Simulation summary

HSE06 hybrid DFT gives K2NaGaH6 (space group Fm-3m) an energy of formation of -0.16 eV per atom. HSE06 hybrid DFT gives a neutral missing Pd atom in potassium palladium hydride K3PdH5 (space group P4/mbm, no. 127) (supercell of 36 atoms) a calculated widest gap near the Fermi level of 3.181 eV and a calculated gap between filled and empty levels of 0.478 eV. r2SCAN meta-GGA predicts that PdAu (space group C2/m) (remark: doubtful: the average over energy may be far from the value at the Fermi level itself, and can even change the other way) has a density of states within about 0.4 eV of the Fermi level of 0.857 states/eV per atom. r2SCAN meta-GGA gives a Nb-for-vanadium substitution in VNa3O3S (space group R3c, no. 161) (on 1 of 4 sublattice sites) a lattice constant a of 8.582 Å, a lattice constant c of 12.16 Å, a mean distance from the doped site to its 3 nearest neighbours of 1.830 Å and a change in volume per atom of 2.145 %. vdW-DF predicts that ordered Sn0.25Ge0.75Te (space group Amm2, no. 38) has an energy of formation of -0.12 eV per atom. r2SCAN meta-GGA predicts that neutral H in an interstitial position in MnCoNi6 intermetallic (space group C2/m, no. 12) (supercell of 32 atoms) has a largest shift of a host atom of 0.081 Å. r2SCAN meta-GGA gives the (11-20) surface of ScIn3GaN5 (space group R3m) (3.4 Å film) a calculated smallest direct gap of 1.524 eV. r2SCAN meta-GGA gives a (110)-oriented surface of zinc telluride ZnTe (d_slab = 17.1 Å) a mean distance to the nearest neighbour of 2.622 Å, a distance between the film's outermost nuclei of 15.54 Å and a shortest distance between two atoms of 2.584 Å. HSE12s predicts that In2AlGaSe4 (space group P1) (remark: doubtful: it includes the strain energy of another functional's geometry) has an energy of mixing from InAlSe2 and InGaSe2 in the P-1 structure of 0.978 meV/atom. r2SCAN+D3(BJ) predicts that a sheet of InGaSe2 (space group P3m1) (3 layers) has a hole mass (harmonic mean over directions) of 3.437 m_e. r2SCAN+rVV10 gives a neutral missing Nb atom (next to 5 Cu and 4 Nb) in Nb3Cu intermetallic (space group P4/nmm, no. 129) (in the copper-rich limit, using a cell of 32 atoms) a defect formation energy of 2.88 eV. DFT (PBEsol) gives Sn substituting for Mg in MgZrRhZn (space group F-43m) (1 in 8) a substitution energy of -0.56 eV. optPBE-vdW gives the yttrium iridium gallium germanide Y2Ir4GaGe3 (space group P-4m2, no. 115) a density of states within about 0.4 eV of the Fermi level of 0.520 states/eV per atom. SCAN+rVV10 predicts that a neutral missing P atom (site 4 of 4) in In6P4AsSb (space group C2, no. 5) (36-atom supercell, elemental reference states) (remark: doubtful: it includes the strain energy of another functional's geometry) has a defect formation energy of 2.12 eV. HSE06 hybrid DFT predicts that a (010)-oriented surface of rubidium oxide RbO2 (space group C2/c, no. 15) (d_slab = 4.5 Å) has an ionization potential of 4.20 eV. r2SCAN+SOC predicts that the barium strontium rhodium germanide BaSrRhGe (space group R3m, no. 160) has a volume of 35.3 Å³ per atom.